HSE06 run on MgCdSTe(11-20) slab (R3m), 8.6 Å slab finished: electron affinity = 3.58 eV
rVV10 run on r-BN (R3m), sheet, 4 layers (remark: doubtful) finished: electron affinity = 1.88 eV; vs experimental value: BN (cubic, F-43m): electron affinity = -0.3 eV
PBE run on HInO2(110) slab (Pmn2_1), 13.6 Å slab finished: electron affinity = 5.17 eV
r2SCAN run on LuF3(11-20) slab (P-3m1), 7.7 Å slab finished: electron affinity = 1.61 eV
rev-vdW-DF2 run on ordered SnS0.5Se0.5 (Pmc2_1), 2D sheet, 3-layer-thick film (remark: doubtful) finished: electron affinity = 3.62 eV
LDA run on rutile-type ZrO2(100) slab, 9.7 Å slab finished: electron affinity = 3.93 eV; vs experimental value: ZrO2 (phase not stated): electron affinity = 2.4 eV
PBEsol run on wurtzite AlSb(11-20) slab, 6.5 Å slab finished: electron affinity = 4.50 eV; vs experimental value: AlSb (zincblende, F-43m): electron affinity = 3.64 eV (300 K)
HSEsol run on ordered HfSe0.75S1.25, 2D sheet finished: electron affinity = 5.06 eV
HSE06@PBE run on β-Y2Si2O7(110) slab, 10.7 Å slab finished: electron affinity = 1.71 eV
r2SCAN+D3(BJ) run on 2H beta-GaSe, 2D sheet, 2-layer-thick film finished: electron affinity = 3.64 eV; vs experimental value: GaSe (phase not stated): electron affinity = 3.35 eV
r2SCAN run on CsCd4P3(11-20) slab (R-3m), 8.7 Å slab finished: electron affinity = 3.28 eV
PBE run on YScAlN3 (P3m1), (11-20) surface, 6.4 Å film finished: electron affinity = 1.75 eV
AM05 run on PtF4(110) slab (Fdd2), 13.5 Å slab finished: electron affinity = 8.07 eV
HSE06@PBE run on H2CdO2 (P-3m1), sheet, 1 layer finished: electron affinity = 1.90 eV
revTPSS run on AlN, thin (11-20)-oriented layer, ≈8-Å-thick layer finished: electron affinity = 2.85 eV
PBE+D3 run on chalcopyrite MgSnAs2(110) slab, 10.8 Å slab finished: electron affinity = 4.31 eV
LDA run on tetragonal SiS2 (I-42d), (110) surface, 9.5 Å film finished: electron affinity = 4.55 eV
r2SCAN run on α-HAlO2(010) slab, 7.1 Å slab finished: electron affinity = 2.22 eV
PBEsol run on SnGe2SSe2 (P3m1), (11-20) surface, 4.0 Å film finished: electron affinity = 3.81 eV
SCAN run on Cd2HgSeTe2(11-20) slab (P3m1), 9.0 Å slab finished: electron affinity = 4.29 eV
LDA run on wurtzite InP (P63mc), (10-10) surface, 14.2 Å film finished: electron affinity = 4.39 eV; vs experimental value: InP (F-43m): electron affinity = 4.4 eV (approximate value)
r2SCAN run on CaH2O2, 2D sheet finished: electron affinity = 0.78 eV
r2SCAN+rVV10 run on GaAlNAs(11-20) slab (R3m), 5.4 Å slab finished: electron affinity = 4.76 eV
revPBE run on WTiO4 (Imm2), (100) surface, 4.0 Å film finished: electron affinity = 3.67 eV